Calculated properties

## Zr2CS MAX phase (space group P63/mmc)
AM05 results
density of electronic states g(E) within roughly 0.4 eV on either side of the Fermi level: 0.217 states/eV per atom

## Sr-Zn compound SrZn13 (space group Fm-3c, no. 226), Ga substituting for Zn (Ga_Zn) (12-fold site), 1 in 26
DFT (PBE) results
density of electronic states g(E) within roughly 0.4 eV on either side of the Fermi level: 0.196 states/eV per atom

## diamond-cubic Ge (space group Fd-3m), neutral H interstitial, 32-atom cell
GFN1-xTB (tight binding) results
density of electronic states g(E) within roughly 0.4 eV on either side of the Fermi level: 0.134 states/eV per atom

## Ni-Al compound Ni3Al5 (space group C2/m, no. 12), neutral Al vacancy (V_Al) (next to 7 Al and 5 Ni), 32-atom cell
DFT-LDA results
density of electronic states g(E) within roughly 0.4 eV on either side of the Fermi level: 0.425 states/eV per atom

## PdPTe (space group Cm, no. 8), neutral H interstitial (H_i), 24-atom cell
DFT-LDA results
density of electronic states g(E) within roughly 0.4 eV on either side of the Fermi level: 0.391 states/eV per atom

## Au-Co-Sn compound Au5CoSn6 (space group P-3m1, no. 164)
DFT (PBE) results
density of electronic states g(E) within roughly 0.4 eV on either side of the Fermi level: 0.435 states/eV per atom

## Nb6InSn (space group Pm-3)
DFT (PBE) results
remark: doubtful
density of electronic states g(E) within roughly 0.4 eV on either side of the Fermi level: 1.185 states/eV per atom

## niobium tungsten selenide (NbWSe4) (space group P-6m2, no. 187), neutral Se vacancy (V_Se) (next to 3 Nb), 24-atom cell
r2SCAN meta-GGA results
density of electronic states g(E) within roughly 0.4 eV on either side of the Fermi level: 0.217 states/eV per atom

## zirconium niobium nitride (Zr3NbN4) (space group I4/mmm, no. 139), neutral Zr vacancy (V_Zr) (site 2 of 3), 32-atom cell
r2SCAN+rVV10 results
density of electronic states g(E) within roughly 0.4 eV on either side of the Fermi level: 0.389 states/eV per atom

## L10 PdMn (space group P4/mmm, no. 123), neutral antisite Mn on the Pd sublattice (Mn_Pd), 32-atom cell
DFT (PBE) results
density of electronic states g(E) within roughly 0.4 eV on either side of the Fermi level: 0.537 states/eV per atom
degree of spin polarisation around EF: -14.06 %
net spin magnetic moment per cell: 4.29 μB
highest spin magnetic moment among all atomic sites: 3.803 μB

## lanthanum cobalt germanide (LaCo2Ge2) (space group I4/mmm, no. 139), Bi substituting for Ge (Bi_Ge), 25% Bi
DFT-LDA results
density of electronic states g(E) within roughly 0.4 eV on either side of the Fermi level: 0.931 states/eV per atom
degree of spin polarisation around EF: -4.75 %
net spin magnetic moment per cell: 2.97 μB
highest spin magnetic moment among all atomic sites: 0.703 μB

## Cr3Co3Ir2 (space group P-6m2)
RPBE results
remark: doubtful: the average over energy may be far from the value at the Fermi level itself, and can even change the other way
density of electronic states g(E) within roughly 0.4 eV on either side of the Fermi level: 1.117 states/eV per atom

## GaAl3Ta2Sc2Si4 (space group C2, no. 5)
DFT (PBEsol) results
density of electronic states g(E) within roughly 0.4 eV on either side of the Fermi level: 0.654 states/eV per atom

## strontium calcium copper oxide (SrCaCu2O4) (space group I4/mmm, no. 139), neutral Sr vacancy (V_Sr), 32-atom cell
DFT (PBE) results
density of electronic states g(E) within roughly 0.4 eV on either side of the Fermi level: 0.370 states/eV per atom

## CaCuO2 (space group P4/mmm), Bi substituting for Cu, 1 in 8
DFT (PBEsol) results
density of electronic states g(E) within roughly 0.4 eV on either side of the Fermi level: 0.162 states/eV per atom

## LaIrGe3 (space group I4mm)
DFT (PBEsol) results
density of electronic states g(E) within roughly 0.4 eV on either side of the Fermi level: 0.315 states/eV per atom